First-principles data

With HSE06, we obtain for Na1 S2 Sc1 (R3m) a computed smallest direct gap of 3.689 eV.
With SCAN0, we obtain for Au1 I1 (C2/m) a computed smallest direct gap of 3.070 eV.
With evGW0@r2SCAN, we obtain for Ag2 S1 (Cmcm) a computed smallest direct gap of 1.933 eV. In experiments on Ag2 S1 (monoclinic, P21/c), the band gap is 1.0 eV.
Calculations on Mg2 O7 Sr1 Ti2 (Imm2) (P = 8 GPa) with HSE06 yield a computed smallest direct gap of 4.484 eV.
With HSE06, we obtain for Ag1 Se3 Sr1 Y1 (Cmcm) a computed smallest direct gap of 2.397 eV.
Calculations on wurtzite ZnO (P63mc) (-0.5% uniaxial strain along [1-100]) with HSE06 yield a computed smallest direct gap of 2.351 eV. Experiment gives unstrained ZnO (adamantine, P63mc) a band gap of 3.3 eV (300 K).
Calculations on Be1 Hg2 S4 Zn1 (P3m1) with CAM-B3LYP yield a computed smallest direct gap of 4.002 eV.
Calculations on PbCl2-type CaF2 with PBEsol yield a computed smallest direct gap of 7.707 eV. Experimentally, CaF2 (fluorite, Fm-3m) has a smallest direct gap of 11.7 eV (single crystal, Γ15-Γ1 interband transition, above exciton peak, reflection spectra).
Calculations on ZnCd2SSe2 (P3m1) with HSE06 (remark: doubtful) yield a computed smallest direct gap of 1.136 eV.
Calculations on Mo1 O4 Sn1 (P2_13) with r²SCAN yield a computed smallest direct gap of 3.234 eV.
With PBEsol+D3(BJ), we obtain for Al1 As2 Ga1 (P3m1) (+1.5% equibiaxial strain in (0001)) a computed smallest direct gap of 0.663 eV.
Calculations on Ba1 In4 O9 Sr2 (R32) with PBEsol yield a computed smallest direct gap of 1.669 eV.
With rSCAN, we obtain for Bi1 Hf2 Ir2 Sb1 (P-4m2) a computed smallest direct gap of 0.632 eV.
With GAM, we obtain for RhBiSe (P213) (on the lattice of RhSbSe) (remark: doubtful: the gap is so narrow that the bands may be crossed or inverted) a computed smallest direct gap of 0.536 eV.
With HSE06, we obtain for Al1 As2 Ga3 Sb2 (P3m1) (biaxially strained by -3% in the (11-20) plane, cell otherwise fixed) a computed smallest direct gap of 0.222 eV.
Calculations on CsK3Au2Sb2 (Pm) (on the lattice of CsK3Au2As2) with HSE06 yield a computed smallest direct gap of 1.526 eV.